Computed values

[HSE06] CdHgZn2Se3Te in P1: mean distance from Hg to its 4 nearest neighbours = 2.715 Å
[r2SCAN] MgHg5S5Se in No. 8: mean distance from Hg to its 4 nearest neighbours = 2.581 Å
[r2SCAN] Hg4S2SeTe in No. 8: mean distance from Hg to its 4 nearest neighbours = 2.672 Å
[r2SCAN] Mg2CdHgZnS5 in No. 8: mean distance from Hg to its 4 nearest neighbours = 2.561 Å, mean distance from Cd to its 4 nearest neighbours = 2.537 Å